First-principles data

SG4 predicts that HgPbMg2Te4 (No. 12) has an electronic density of states near the Fermi level (within about 0.2 eV) of 0.234 states/eV per atom.
SCAN+rVV10 gives Ni7Sn (No. 187) ((0001)-plane biaxial strain: -3.6%) an electronic density of states near the Fermi level (within about 0.2 eV) of 0.955 states/eV per atom, a degree of spin polarisation around EF of -58.65 % and a maximum site-projected spin moment of 0.750 μ_B.
WC gives LaH3 (No. 194) a calculated Eg^dir of 2.104 eV. Experimentally, LaH3 (Fm-3m) has an optical gap of 1.87 eV.
DFT (PBEsol) gives MgTaO2 (No. 12) (remark: doubtful: it relaxed to a cell whose proportions differ from the given one's by over 8%) an enthalpy of formation of -2.16 eV atom⁻¹.
r2SCAN meta-GGA predicts that Nb5Ir7 (No. 25) (pressure: 4 GPa) has an average volume per atom of 15.4 Å³ per atom.
SG4 gives RbAlBiH (No. 156) an enthalpy of formation of -0.18 eV atom⁻¹.
PET-MAD-S 1.6 (machine-learned potential) predicts that CuAsN2 (No. 5) has an enthalpy of formation of 0.50 eV atom⁻¹.
EAM (force field) predicts that Co2PtCu4 (No. 44) has a wavenumber of the lowest-lying optical phonon at the Brillouin zone centre (negative if imaginary) of 51.91 cm⁻¹.